{"compound": "gas-phase dissociation NI3⁻ → NI2⁻ (as loosely held pieces) + I", "method": "ωB97M-V//ωB97X-D3(BJ)", "remark": "not checked against measurements", "ΔE of dissociation at 0 K [eV]": 1.02}
{"compound": "wurtzite GaN with La on 8.33% of the cation sites", "system": "(0001) film at +3% biaxial strain, one quasi-random Ga44La4N48 cell", "method": "r2SCAN", "remark": "not checked against measurements", "basal-plane static dielectric constant at fixed strain": 12.44, "ε_zz (static, z ∥ c) at constant strain": 12.89}
{"compound": "bare Co(0001) surface", "system": "HfCl4 adsorbed on a full inhibitor layer of ethanol (bound by EtOH → C2H5O* + ½ H2; 5.4 per nm²), less one molecule per cell,, 1.47 nm² cell, gas at 10 Pa", "method": "transition-state theory on optB88-vdW//r2SCAN+rVV10", "remark": "not checked against measurements; it binds more strongly between the inhibitors; rates may be too high at low temperature; the reference layer relaxed to a lower form; with estimated vibrations", "log10(θ) at adsorption-desorption equilibrium for the intact molecule, 250 °C, reactions ignored": -9.1}
{"compound": "orthorhombic LuSi", "space_group": "Cmcm, No. 63", "system": "(100) top surface, current in that plane and perpendicular to [001], single crystal with fully diffuse surfaces", "method": "r2SCAN + a Boltzmann size-effect model", "remark": "not checked against measurements; its bulk resistivity comes from a calculation that missed its lab check", "line resistivity at 295 K (5 nm CD, aspect ratio 1) [micro-ohm cm]": 115, "line resistivity at 295 K (10 nm CD, aspect ratio 1) [micro-ohm cm]": 70.9, "line resistivity at 295 K (20 nm CD, aspect ratio 1) [micro-ohm cm]": 49.4}
{"compound": "the gas-phase reaction ReO3Cl → ReO3 + Cl", "method": "PBE0-D3(BJ)", "interatomic distance from rhenium to the chlorine atom of the leaving ligand in the reactant [Å]": 2.223, "sum of Wiberg-Mayer bond orders to the leaving ligand": 0.82, "relaxed force constant of the bond that breaks [N/m]": 323, "total Bader charge of the departing ligand in the reactant complex [e]": -0.43, "electronic bond dissociation energy without fragment relaxation [kJ/mol]": 429}
{"compound": "wurtzite GaN", "space_group": "P6₃mc, No. 186", "system": "lithium–oxygen defect pair (Li_Ga–O_N), in its lowest form at each charge", "method": "DD-r2SCAN", "remark": "not checked against measurements", "E(+/0) - E_VBM [eV]": 0.43, "pressure coefficient of ε(+1/0) − E_V [meV/GPa]": -10, "pressure derivative of the (+1/0) level depth below the conduction-band minimum [meV/GPa]": 48}
{"compound": "the (-111) surface of monoclinic (P21/c) HfO2", "system": "with water at a chemical potential of -1.0 eV from a free molecule's energy at 0 K, lowest termination found", "method": "r2SCAN+rVV10", "remark": "not checked against measurements", "water coverage [H2O per nm²]": 6.9}
{"compound": "the gas-phase ion-pair formation e⁻ + Al(OAc)2 → Al(OAc)⁺ + OAc⁻ + e⁻", "method": "PBE0-D3(BJ)//ωB97X-D3(BJ)", "remark": "not checked against measurements", "thermochemical reaction threshold ΔE(0 K) [eV]": 8.58}
{"compound": "monoclinic ZrO₂(-111), hydroxylated (4.5 bridging OH per nm²)", "system": "reaction O-H* + MoCp2H2 → O-MoH(C5H5)2* + H2 (MoCp2H2 = bis(cyclopentadienyl)dihydridomolybdenum), 1.33 nm² cell", "method": "ωB97M-V//r2SCAN+rVV10", "remark": "r2SCAN+rVV10 missed its lab check on barriers", "transition-state level, with the zero of energy at the separated reactants [eV]": 1.09}
{"compound": "bare Cu(111) surface", "system": "MoCl5 adsorbed on a full inhibitor layer of acetic acid (bound by AcOH → C2H3O2* + ½ H2; 6.7 per nm²), 1.48 nm² cell, gas at 10 Pa", "method": "transition-state theory on optB88-vdW//r2SCAN+rVV10", "remark": "not checked against measurements; the adsorbed precursor is ionized, so this holds only at about one per cell; with estimated vibrations", "log10(θ) at adsorption-desorption equilibrium for the intact molecule, 400 °C, reactions ignored": -5.0}
{"compound": "CH3C(CH3)OH adsorbed on Ir(111)", "method": "RPBE//rev-vdW-DF2", "remark": "the same calculation in rev-vdW-DF2 missed its lab check", "formation energy E_f with respect to gaseous CH₄, H₂O and H₂ [eV]": 3.25}
{"compound": "freestanding monolayer h-BN with Al substituted at the N site", "method": "HSE06", "remark": "the same atoms are lower as another defect; depends on the cell's size; a lower bound, as the guest's own compounds aren't counted; not checked against measurements", "formation energy of the neutral defect, B-rich, relative to face-centred cubic Al [eV]": 6.58, "formation energy of the neutral defect, N-rich, relative to face-centred cubic Al [eV]": 9.24}
{"compound": "Cl on O's site in amorphous In2O3", "system": "at an O site originally bonded to In at 2.05 Å, In at 2.11 Å, In at 2.20 Å, In at 2.23 Å, Fermi level at the conduction band minimum, against ½Cl2 and ½O2", "method": "HISS", "remark": "a learned potential made the glass; not checked against measurements; one site in one model", "energy required to form the defect in charge state +1 [eV]": 2.42}
{"compound": "cubic TiN", "space_group": "Fm-3m, No. 225", "system": "slip by 1/2[1-10] on (111)", "method": "r2SCAN", "remark": "not checked against measurements", "γ_usf, relaxed parallel as well as perpendicular to the slip plane [mJ/m²]": 1661, "fractional slip displacement at the energy maximum, with lateral as well as normal relaxation": 0.3}
{"compound": "indiffusion of atomic oxygen at the nickel/silicon-terminated NiSi(111) surface", "system": "axes b < a < c, the most weakly bound atom of an adsorbed layer of 5.2 O atoms/nm² (4 per cell), with the others left on the surface, from its most stable site on the surface to that up to 2.15 Å deep", "method": "rev-vdW-DF2 + harmonic transition-state theory", "remark": "not checked against measurements; the layer reconstructs the surface, and other reconstructions may be lower; rough, as the saddle is mainly a motion of other atoms; the saddle leads to a state with a displaced host atom", "log₁₀ rate constant (s⁻¹) at 200 °C": -9.9, "log₁₀ rate constant (s⁻¹) at 300 °C": -5.9, "log₁₀ rate constant (s⁻¹) at 400 °C": -3.1}
{"compound": "incorporated water (one molecule, as H2O or two hydroxyls) in amorphous In-Ga-Zn-O with [In]:[Ga]:[Zn] = 1:3:6", "system": "at a site beside a void where it rests at charge 0 as two hydroxyls, with O bonded to Zn at 1.95 Å, Zn at 1.99 Å, Ga at 2.29 Å, and O bonded to Zn at 1.95 Å, Zn at 2.02 Å", "method": "DD-PBE0", "remark": "a learned potential made the glass; not checked against measurements, and a related check on crystals missed; one site in one model", "E(2 OH) − E(intact molecule) [eV]": -0.02}
{"compound": "fluorite-type CoSi2", "space_group": "Fm-3m", "system": "Pd on Co's site next to a vacancy of Co, in the lowest form on its migration path", "method": "r2SCAN", "remark": "not checked against measurements", "relaxation volume ΔV_rel [Å^3]": 3.8}
{"compound": "aqueous conversion of [MoF3(OH)2(H2O)]⁻ (distorted octahedral, triplet) to [MoF3(OH)2]⁻ (trigonal bipyramidal, triplet)", "system": "balanced by liquid water", "method": "ωB97M-V/SMD//B3LYP-D4 with no outer waters", "remark": "not checked against measurements", "Gibbs energy change under standard-state conditions at 25 °C [kJ/mol]": 5.9}
{"compound": "amorphous InGaZnO₄ with a surface OH concentration of 6.9 per nm²", "system": "reaction O-H* + O-AlEt2* → (O)2AlEt* + C2H6 (later ligand exchange; following O-H* + AlEt3 → O-AlEt2* + C2H6; the grafted Al is bonded to one O and one OH of the surface), 1.16 nm² cell", "method": "rev-vdW-DF2//r2SCAN+rVV10", "remark": "not checked against measurements; one patch of a glass that a learned potential made", "energy of reaction to the separated products, best of the sites examined [eV]": -0.65}
{"compound": "H-terminated Si(001)-(2×1) except at the reaction site", "system": "reaction SnCl4(g) → SnCl3* + Cl* (dissociative adsorption) at the two atoms of one dimer (bare Ge and bare Ge), 2.36 nm² cell", "method": "r2SCAN+rVV10", "remark": "not checked against measurements", "E(product) − E(separated reactants) [eV]": -2.66}
{"compound": "amorphous SiO2 of ordinary density, built by bond switching", "system": "one triplet O2 molecule, at one cell's bottleneck, in a ring of 10 Si and 10 O atoms, centred 2.62 Å from the nearest atom of the undisturbed glass, closest contact O to O 2.64 Å", "method": "transition-state theory on r2SCAN+rVV10", "remark": "this method missed its lab check on average over such films; the glass is a bond-switching model; the search can miss sites where the gas takes an electron or reacts; uncertain by an order of magnitude or more; this model of silica is too open, and so too permeable", "log10 of that cell's dilute-gas permeability in mol/(m s Pa) at 25 °C": -17.4, "log10 of that cell's dilute-gas permeability in mol/(m s Pa) at 200 °C": -16.5, "log10 of that cell's dilute-gas permeability in mol/(m s Pa) at 400 °C": -15.9, "log10 of that cell's dilute-gas permeability in mol/(m s Pa) at 900 °C": -15.2}
{"compound": "Ru(dmbd)(CO)3 adsorbed on Ru(10-11)", "system": "dmbd: 2,3-dimethylbutadiene", "method": "rev-vdW-DF2", "remark": "some starts fell apart, so it may be short-lived", "adsorption zero-point energy difference, adsorbed minus free state [eV]": -0.12, "net Bader charge of the adsorbate [e]": -1.19, "ΔΦ (after minus before adsorption) at one adsorbate per 1.59 nm² [eV]": -0.48, "highest harmonic vibrational frequency of the adsorbate [cm-1]": 3106}
{"compound": "Si₃Ge (space group P-4m2) with 4.17% of the Si atoms replaced by Bi (1.5×10²¹ cm⁻³)", "system": "ordered alloy, periodic array of neutral dopants, site beside 2 Si and 2 Ge, at the undoped r2SCAN lattice, site symmetry mm2, no spin-orbit coupling", "method": "HSE06 on r2SCAN geometries", "remark": "not checked against measurements", "calculated host bandgap before doping [eV]": 0.905}
{"compound": "rutile TiO2 with 2 Al for Ti and 1 O vacancy in 16 formula units", "system": "lowest arrangement found, (110) film clamped to the lattice of MoO2, space group P1, the ideal rutile cell's axes a ≤ b", "method": "LDA", "remark": "not checked against measurements; the rutile cell can't hold a distortion that may lower it; for one orientation of the dopants", "lattice parameter a [Å]": 4.713, "lattice constant b [Å]": 4.714, "unit-cell dimension c [Å]": 2.758, "volume per formula unit [Å^3]": 30.63, "largest cell-angle deviation Δθ_max from 90° [deg]": 1.4}
{"compound": "an O vacancy in amorphous In-Ga oxide (In:Ga = 1:5)", "method": "r2SCAN", "remark": "a learned potential made the glass; not checked against measurements", "σ over sites of the lowest single-hop barrier for vacancy migration, charge +2 [eV]": 0.39}
{"compound": "orthorhombic Y₃Cu₄Ge₄", "space_group": "Immm, No. 71", "system": "r2SCAN structure, axes a < b < c", "method": "HSE06", "Sharvin conductance per unit area through the (111) plane [×10¹⁵ S/m²]": 0.285}
{"compound": "chlorine interstitial (Cl_i) in amorphous In-Zn oxide with In:Zn = 1:2", "system": "mean over sites, Fermi level at the conduction band minimum, against ½Cl2", "method": "r2SCAN", "remark": "a learned potential made the glass; not checked against measurements", "energy required to form the defect in charge state -1 [eV]": -0.68}
{"compound": "amorphous In-Ga-Zn oxide (In:Ga:Zn = 1:2:1)", "system": "O atom (bonded to 1 In, 1 Ga and 1 Zn; 3.50 Å from the defect) at an O vacancy (charge +2; the missing O was bonded to 3 In; nearest metals In at 2.3 Å, In at 2.5 Å, In at 2.7 Å, Ga at 3.3 Å and Ga at 3.9 Å)", "method": "r2SCAN", "remark": "not checked against measurements; a learned potential made the glass; without the cell's charged background, about 0.2 eV higher per unit of positive charge; with the core hole its sign may differ", "initial-state O 1s binding energy relative to the average for oxygen in the defect-free film [eV]": -0.03, "change in the atom's initial-state O 1s binding energy on introducing the defect [eV]": -0.07}
{"compound": "gas-phase reaction SbCl2(OH) → SbCl2 + OH", "method": "a collision-limit estimate on ωB97M-V//PBE0-D3(BJ)", "remark": "not checked against measurements", "log10 of an upper bound on the high-pressure rate constant in s⁻¹ at 200 °C": -21.2, "log10 of an upper bound on the high-pressure rate constant in s⁻¹ at 300 °C": -14.4, "log10 of an upper bound on the high-pressure rate constant in s⁻¹ at 400 °C": -9.7}
{"compound": "the gas-phase dissociative electron attachment e⁻ + tBu → Me2C=CH2 + H⁻", "system": "parent molecule: tert-butyl radical", "method": "ωB97M-V//ωB97X-D3(BJ)", "remark": "not checked against measurements", "thermochemical reaction threshold ΔE(0 K) [eV]": 0.76}
{"compound": "native cobalt oxide, modelled as wurtzite CoO(0001) with 5.7 bridging OH/nm²", "system": "reaction [C6H5N]H* + MoCl5 → [C6H5N]MoCl4* + HCl at a full inhibitor layer of aniline (bound by aniline + OH* → C6H6N* + H2O; 3.6 per nm²), 1.40 nm² cell, gas at 10 Pa", "method": "transition-state theory on optB88-vdW//r2SCAN+rVV10", "remark": "not checked against measurements; from a constrained structure, not a true saddle; its electronic state is in doubt; the adsorbed precursor is ionized, so this holds only at about one per cell; the separated products may be too high; this method nearly closes the oxide's gap; with estimated vibrations", "log10(r_net / s⁻¹) per site at 250 °C, competing reactions neglected": 2.9, "log10(r_net / s⁻¹) per site at 400 °C, competing reactions neglected": 4.1, "log10(r_net / s⁻¹) per site at 550 °C, competing reactions neglected": 4.0}
{"compound": "rutile SnO₂", "method": "r2SCAN+rVV10 with PBEsol's Born charges and ε∞", "remark": "this method missed its lab check", "static relative permittivity (at 0 K)": 12}